r²SCAN+rVV10 gives the polar Pca2₁ phase of Hf0.25Zr0.75O2 with 6.25 cat.% Ti (stress-free, one quasi-random Zr23Hf7Ti2O64 cell, single domain, axis 1 the long one and 3 along the polarization as counted from fluorite) a frozen-ion piezoelectric stress coefficient e33 of 0.66 C/m², an e33, ionic part of -2.61 C/m² and a clamped-ion elastic stiffness constant c33 of 433 GPa.
r²SCAN+rVV10 gives wurtzite ZnO doped with Zr (2.08% of cation sites), charge-compensated by cation vacancies (2.08% of cation sites) (stress-free, one quasi-random Zn46ZrO48 cell, single domain) a frozen-ion piezoelectric stress coefficient e33 of -0.62 C/m², an e33, ionic part of 2.08 C/m² and a clamped-ion elastic stiffness constant c33 of 305 GPa.
r²SCAN+rVV10 gives cation-codoped polar orthorhombic ZrO2 containing Ga (3.12% of cation sites) and V (3.12% of cation sites) (stress-free, one quasi-random Zr30GaVO64 cell, single domain, axis 1 the long one and 3 along the polarization as counted from fluorite) a frozen-ion piezoelectric stress coefficient e33 of 0.63 C/m², an e33, ionic part of -2.51 C/m² and a clamped-ion elastic stiffness constant c33 of 430 GPa.